Calculated properties

HfSi7C8 [P3m1]
functional: PET-OMat-S (machine-learned potential)
remark: without LO-TO splitting
highest zone-center phonon frequency: 887 cm⁻¹

Pb4SnTe5 [C2/m, no. 12]
functional: GFN1-xTB (tight binding)
remark: without LO-TO splitting
highest zone-center phonon frequency: 177 cm⁻¹